Computed values

Formula & Space group & System & Method & Remark & Result \\
\hline
Ni3Au3InSn5 & P3m1, No. 156 & neutral point defect V_Au (site 1 of 3), 36-atom supercell & AM05 & - & DOS within ~0.4 eV of EF 0.482 states/eV per atom \\
ZrOsAs & P-62m, No. 189 & - & DFT-PBEsol & - & V/N 16 Å³/atom \\
Ti4MoCu3 & P4/mmm, No. 123 & point defect Nb_Mo, 1-in-4 replacement & SOGGA11 & doubtful: it includes the strain energy of another functional's geometry & substitution energy E_sub 0.5 eV \\
InAl5As6 & C2, No. 5 & neutral point defect As_i, 48-atom supercell, referenced to the pure elements & PET-OMat-S (machine-learned potential) & - & formation energy E_f 2.8 eV \\
Co3Ru3Ni2Cu6 & Amm2, No. 38 & - & DFT-PBEsol & - & density 10.12 g/cm³; mean nearest-neighbour (NN) spacing 2.477 angstrom; cell parameter a 3.593 angstrom; lattice parameter b 3.591 angstrom; unit cell dimension c 24.90 angstrom; Co–neighbour distance averaged over the 12 closest atoms 2.529 angstrom \\
Pt3GaO8 & R-3m, No. 166 & neutral point defect Ga_Pt, 24-atom supercell & DFT (LDA) & - & DOS within ~0.4 eV of EF 0.661 states/eV per atom \\
Ba4CaInAl5 & P-6m2, No. 187 & - & DFT-r2SCAN & - & DOS within ~0.4 eV of EF 0.554 states/eV per atom \\
FeCo5 & P4/mmm & (110) surface, 5.2 Å film & vdW-DF-C09 & - & E_vac − EF 4.5 eV \\
SrSc2O4 & Cmcm & K substituting for Sr, 1 in 6 & DFT-HSE06 & - & substitution energy E_sub 5.0 eV \\
La2GeMoO8 & I-4 & Al substituting for Ge, 1 in 5 & DFT-r2SCAN & - & substitution energy E_sub -0.6 eV \\
(100)-oriented MgCd2SSe2 surface & Immm, No. 71 & thickness t = 7.8 Å & HSEsol & - & calculated Eg^dir 1.246 eV \\
Ba2OsRhO6 & R-3, No. 148 & - & OFR2 & - & net magnetization 0.3 Bohr magnetons per atom \\
Ga4Al2N3P3 & P2, No. 3 & point defect Zn_Al (site 1 of 2), 1-in-8 replacement & DFT-HSE06 & - & calculated HOMO-LUMO energy gap ΔEHL 0.000 eV \\
Fe3O4 & Fd-3m, No. 227 & point defect Zr_Fe (4-fold site), Zr doping level: 16.7% & DFT-PBEsol & doubtful: the cells may be in different spin or electronic states, so their differences needn't come from the stated change & cell parameter a 8.526 angstrom; per-atom volume change ΔV/V0 18.96 % \\
Ti3Pt2NiSi3 & P3m1, No. 156 & - & PET-OMat-S (machine-learned potential) & - & lowest zone-center optical phonon frequency (negative if imaginary) 79.50 cm⁻¹ \\
LaRhGe & I41md & - & HISS+SOC & - & calculated electronic band gap 0.0 eV \\